[PET-OMat-S (machine-learned potential)] orthorhombic VRh2Pt [Ama2]: volume = 14.1 Å³/atom
[GGA-PBEsol] CoRuAg3Cu3 [P2/m]: volume = 13.6 Å³/atom
[SOGGA11] Y6CoBiSb [P-6]: volume = 28.6 Å³/atom
[HSE] orthorhombic Sr3SeTe2 [Immm]: volume = 35.3 Å³/atom